Calculated properties

Q: What does r2SCANh give for Ti4N4SO (Cm)?
A: The computed Eg is 2.72 eV.

Q: What does r2SCAN give for CoWP2 (P63/mmc)?
A: The heat of formation is -0.51 eV per atom.

Task: estimate the PET-MAD-S 1.6 (machine-learned potential) result for the (110) surface plane of TiTaWRu (P4mm) (13.3 Å film).
Answer: surface energy γ 2.99 J m-2

Task: estimate the optB88-vdW result for the (110) surface of HfTi4C5 (I4/mmm) (4.4 Å film).
Answer: computed Eg 0.00 eV